Simulation summary

Task: estimate the r2SCAN+rVV10 result for the band of the umbrella of SiH3 bonded to Si (one mode per cell) at the reacting site after the step SiH4(g) → SiH3* + H* (at the two atoms of one dimer (bare Si and bare Si)) on clean Si(001)-2×1 (2.4 nm² cell) (remark: not checked against measurements; this method's intensities are noisy on Si and Ge, and weak ones by twofold or more; the product may have lower forms).
Answer: IR intensity per cell with the field normal to the surface 120 km/mol

Task: estimate the DFT-PBEsol result for the band of the C-H stretch of CH2 bonded to C and N (the higher in wavenumber of 2 such; one mode per cell) at the reacting site after the step O-H* + O-Hf(NEtMe)3* → (O)2Hf(NEtMe)2* + HNEtMe (earlier: Hf(NEtMe)4 binds at O-H and loses NEtMe as HNEtMe) on OH-terminated amorphous SiO2 (4.1 OH nm⁻²) (computational cell 1.5 nm² in area) (remark: not checked against measurements; one small patch, and a learned potential made the glass; the product may have lower forms).
Answer: IR intensity per cell with the field normal to the surface 0.5 km/mol